We ran GLLB-SC on the neutral point defect Se$_\text{S}$ (site 3 of 3) in Cd$_6$Mg$_2$S$_3$Se$_5$ (Cm, monoclinic) (32 atoms/cell) and found that its calculated widest band gap in the vicinity of the Fermi level is 2.065 eV and its calculated energy gap between occupied and unoccupied states is 2.065 eV.
When Ta substituting for V (site 2 of 2) in YInV2O8 (I-4m2) (1 in 6) is calculated with DD-r2SCANH, the calculated widest band gap in the vicinity of the Fermi level is 5.270 eV and the calculated energy gap between occupied and unoccupied states is 5.270 eV.
When a (11-20)-oriented GaCuMn surface (P-6m2, hexagonal) (4.1 Å thick) is calculated with HSEsol, the WF is 4.45 eV.
We ran r2SCAN meta-GGA on I substituting for Se (next to 3 Sb) in Ge2Sb4Se3Te5 (Cm) (1 in 9) (remark: doubtful: it includes the strain energy of another functional's geometry) and found that its substitution energy is 0.36 eV.
We ran HSE06+D3(BJ) on 4H-niobium diselenide (P-6m2, hexagonal) and found that its density of states N(E) averaged over approximately E$_F$ ± 0.4 eV is 0.608 states/eV per atom.
We ran MACE-MPA-0 (machine-learned potential) on a (100)-oriented CuPt$_5$ surface (C2/m, monoclinic) (17.4 Å thick) and found that its γ$_{surf}$ is 1.82 J/m2.
We ran DFT-LDA on a two-dimensional structure of ReMoTaSe$_6$ (Cm, monoclinic) (thickness of 3 layers) (remark: doubtful) and found that its electron affinity χ is 4.37 eV.
When ReMo$_2$ZrS$_8$ (Pmm2, orthorhombic) is calculated with vdW-DF-cx, the density of states N(E) averaged over approximately E$_F$ ± 0.4 eV is 0.429 states/eV per atom.